Task: estimate the HSE06+D3(BJ) result for Rb2ZrCl6 (R-3) (+3.6% biaxial strain in the (11-20) plane) (remark: doubtful: the cells may differ in a second way, such as a distortion that only some of them made, so their differences needn't come from the stated change).
Answer: computed E_g^dir 4.950 eV

Q: What does GGA-PBEsol give for Ge3P4 (P31c, no. 159)?
A: The volume per atom is 21 Å3/atom.

Q: What does r²SCAN give for AlSiP (P3m1, no. 156) (under biaxial strain of -3% in the (0001) plane)?
A: The strain energy per atom is 25.47 meV atom⁻¹ and the mean in-plane stress σ_∥ (positive = tensile) is -6.903 GPa.

Task: estimate the GGA-PBEsol result for CaIn2Se4 (I422, no. 97).
Answer: lowest zone-center optical phonon frequency (negative if imaginary) 34.05 cm^-1, average high-frequency dielectric constant 8.182, zero-frequency electronic refractive index (directional average) 2.860 and double refraction (n_e − n_o) 0.473

Task: estimate the optB88-vdW result for SnSeS4 (P2/m, no. 10).
Answer: lowest zone-center optical phonon frequency (negative if imaginary) 71.68 cm^-1

Q: What does r²SCAN give for SrAu2ZnGa (I-4m2, no. 119)?
A: The formation energy is -0.6 eV/atom.

Q: What does HSE give for BeZnTe2 (P3m1, no. 156) (under biaxial strain of -1.5% in the (0001) plane)?
A: The computed energy gap is 2.4 eV.

Q: What does PET-MAD-S 1.6 (machine-learned potential) give for barium hydride nitride (Ba2NH) (P-3m1, no. 164)?
A: The formation energy is -0.7 eV/atom.

Task: estimate the GGA-PBEsol result for La3Y3Bi3TeSe2 (Cm, no. 8).
Answer: formation energy -1.4 eV/atom

Task: estimate the HSE result for Ga4Al2As3P3 (P3m1, no. 156).
Answer: volume per atom 22 Å3/atom

Q: What does GGA-PBEsol give for ScHfCo4 (F-43m)?
A: The formation energy is -0.4 eV/atom.

Q: What does GGA-PBEsol give for ScNiCu (Cmcm)?
A: The lowest zone-center optical phonon frequency (negative if imaginary) is 111.3 cm^-1, the EPC constant λ is 0.403 and the mean free path l_e of conduction electrons at 300 K is 5.377 nm.

Q: What does PBEsol+DMFT give for Ti4Co2Al3Ga3 (I4/mmm, no. 139)?
A: The maximum dynamically screened moment of a d shell in the paramagnetic state is 0.284 μB, the largest instantaneous d-shell moment m_inst is 1.653 μB and the quasiparticle mass enhancement is 1.436.

Task: estimate the r²SCAN result for BaSrTe2 (R-3m) (+1.5% uniaxial strain along [11-20]) (remark: without LO-TO splitting).
Answer: highest optical phonon frequency at Γ 132 cm^-1

Task: estimate the HSE result for MnFePdGa (F-43m, no. 216).
Answer: computed energy gap 0.0 eV

Q: What does HISS give for boron nitride (BN) (Fmm2, no. 42) (strained +4.5% in shear between [100] and [010])?
A: The computed energy gap is 5.3 eV.
Experiment gives unstrained BN (phase not stated) a band gap of 6.4 eV (300 K, indirect).